First-principles data

BePd2 (space group #139) / PBEsol / volume: 12 Å³/atom